NaF(100) (Fm3̄m)/GdNbO₄(110) (C2/c) heterointerface / r2SCAN+rVV10 with HSE06 band edges (remark: 4f levels left out) / valence offset (film less substrate): -2.90 eV / conduction offset (film less substrate): 0.746 eV
MgO(100) (Fm3̄m)/KErS₂(101̄4) (R3̄m) heterointerface / r2SCAN+rVV10 with HSE06 band edges (remark: 4f levels left out) / valence offset (film less substrate): -0.560 eV / conduction offset (film less substrate): 2.93 eV
RbLaS₂(0001) (R3̄m)/BaO₂(110) (I4/mmm) heterointerface / r2SCAN+rVV10 with HSE06 band edges / valence offset (film less substrate): 1.50 eV / conduction offset (film less substrate): 1.07 eV
MgO(100) (Fm3̄m)/SrSnO₃(010) (Pnma) heterointerface / r2SCAN+rVV10 with HSE06 band edges / valence offset (film less substrate): 0.0736 eV / conduction offset (film less substrate): 3.19 eV
LiI(100) (Fm3̄m)/SrP(101̄0) (P6̄2m) heterointerface, coincidence cell 2 / r2SCAN+rVV10 with HSE06 band edges / valence offset (film less substrate): -2.30 eV / conduction offset (film less substrate): 1.53 eV
CaMoO₄(112) (I4₁/a)/Ca₂V₂O₇(101) (P1̄) heterointerface / r2SCAN+rVV10 with HSE06 band edges / valence offset (film less substrate): -0.142 eV / conduction offset (film less substrate): 0.168 eV
Fm-3m RbCl(100) on I41/amd HfSiO4(110) / r2SCAN+rVV10 with HSE06 band edges / valence offset (film less substrate): 0.815 eV / conduction offset (film less substrate): -0.183 eV
NaCl(100) (Fm3̄m)/ZnAl₂O₄(100) (Fd3̄m) heterointerface / r2SCAN+rVV10 with HSE06 band edges / valence offset (film less substrate): -0.376 eV / conduction offset (film less substrate): 0.270 eV
PbZrO₃(001) (Pbam)/BaZnOS(010) (Cmcm) heterointerface / r2SCAN+rVV10 with HSE06 band edges / valence offset (film less substrate): -0.330 eV / conduction offset (film less substrate): -0.175 eV
CuInS₂(101) (I4̄2d)/PbS(110) (Fm3̄m) heterointerface / r2SCAN+rVV10 with HSE06 band edges / valence offset (film less substrate): -0.193 eV / conduction offset (film less substrate): 0.552 eV
F-43m AlAs(110) on Fd-3m Si(110) / r2SCAN+rVV10 with HSE06 band edges / valence offset (film less substrate): -0.554 eV / conduction offset (film less substrate): 0.310 eV
I-43d Bi4Si3O12(110) on I23 Bi12GeO20(110) / r2SCAN+rVV10 with HSE06 band edges / valence offset (film less substrate): -0.580 eV / conduction offset (film less substrate): 0.883 eV
Pmc21 AlInN2(010) [wurtzite (10-10)] on Fm-3m SrSe(100) / r2SCAN+rVV10 with HSE06 band edges / valence offset (film less substrate): 0.282 eV / conduction offset (film less substrate): -0.143 eV
Pm-3m KMgF3(100) on Fm-3m BaTe(100) / r2SCAN+rVV10 with HSE06 band edges / valence offset (film less substrate): -5.36 eV / conduction offset (film less substrate): 2.40 eV
MgAl₂O₄(110) (Fd3̄m)/AlInAs₂(112) (P4̄m2) [zincblende (110)] heterointerface / r2SCAN+rVV10 with HSE06 band edges / valence offset (film less substrate): -3.82 eV / conduction offset (film less substrate): 2.05 eV
KCl(100) (Fm3̄m)/LaP(100) (Fm3̄m) heterointerface / r2SCAN+rVV10 with HSE06 band edges / valence offset (film less substrate): -4.42 eV / conduction offset (film less substrate): 2.09 eV
6H SiC(0001)B/ScCl₃(0001) (R3̄) heterointerface / r2SCAN+rVV10 with HSE06 band edges / valence offset (film less substrate): 3.06 eV / conduction offset (film less substrate): 0.822 eV
BaF₂(111) (Fm3̄m)/AlSb(111)B (F4̄3m) heterointerface, coincidence cell 2 / r2SCAN+rVV10 with HSE06 band edges / valence offset (film less substrate): -5.17 eV / conduction offset (film less substrate): 2.11 eV
La₂O₃(0001) (P3̄m1)/TiO₂(110) (P4₂/mnm) heterointerface, coincidence cell 2 / r2SCAN+rVV10 with HSE06 band edges / valence offset (film less substrate): 0.440 eV / conduction offset (film less substrate): 2.34 eV
RbCl(110) (Fm3̄m)/InSb(110) (F4̄3m) heterointerface, coincidence cell 2 / r2SCAN+rVV10 with HSE06 band edges / valence offset (film less substrate): -3.93 eV / conduction offset (film less substrate): 2.14 eV
ZnSe(110) (F4̄3m)/BaSnO₃(100) (Pm3̄m) heterointerface, coincidence cell 3 / r2SCAN+rVV10 with HSE06 band edges / valence offset (film less substrate): 1.58 eV / conduction offset (film less substrate): 1.33 eV
P63mc InN(10-10) on I4/m Ba2CaWO6(101), fit 3 / r2SCAN+rVV10 with HSE06 band edges / valence offset (film less substrate): 1.10 eV / conduction offset (film less substrate): -2.46 eV
GaP(110) (F4̄3m)/MgSiN₂(010) (Pna2₁) heterointerface / r2SCAN+rVV10 with HSE06 band edges / valence offset (film less substrate): 1.70 eV / conduction offset (film less substrate): -1.68 eV
F-43m ZnTe(110) on R-3m RbTmO2(10-14) / r2SCAN+rVV10 with HSE06 band edges (remark: 4f levels left out) / valence offset (film less substrate): 1.23 eV / conduction offset (film less substrate): -1.86 eV
SrF₂(111) (Fm3̄m)/TlErS₂(0001) (R3̄m) heterointerface / r2SCAN+rVV10 with HSE06 band edges (remark: 4f levels left out) / valence offset (film less substrate): -5.60 eV / conduction offset (film less substrate): 1.66 eV
NaCl(110) (Fm3̄m)/Cu₃TaS₄(110) (P4̄3m) heterointerface, coincidence cell 2 / r2SCAN+rVV10 with HSE06 band edges / valence offset (film less substrate): -2.64 eV / conduction offset (film less substrate): 1.20 eV
ZnS(100) (F4̄3m)/SnO(001) (P4/nmm) heterointerface / r2SCAN+rVV10 with HSE06 band edges / valence offset (film less substrate): -0.914 eV / conduction offset (film less substrate): 2.25 eV
BaO(100) (Fm3̄m)/LaP(100) (Fm3̄m) heterointerface / r2SCAN+rVV10 with HSE06 band edges / valence offset (film less substrate): -2.14 eV / conduction offset (film less substrate): 1.01 eV
P-6m2 GaSe(0001) on P63/mmc MoSe2(0001) / r2SCAN+rVV10 with HSE06 band edges / valence offset (film less substrate): -0.0965 eV / conduction offset (film less substrate): 0.283 eV
BaF₂(110) (Fm3̄m)/ScNbO₄(110) (P2/c) heterointerface / r2SCAN+rVV10 with HSE06 band edges / valence offset (film less substrate): -2.04 eV / conduction offset (film less substrate): 1.66 eV
CaF₂(110) (Fm3̄m)/AgAlTe₂(101) (I4̄2d) heterointerface / r2SCAN+rVV10 with HSE06 band edges / valence offset (film less substrate): -3.95 eV / conduction offset (film less substrate): 3.58 eV
NaCl(110) (Fm3̄m)/CuAlO₂(011̄2) (R3̄m) heterointerface / r2SCAN+rVV10 with HSE06 band edges / valence offset (film less substrate): -2.41 eV / conduction offset (film less substrate): 0.781 eV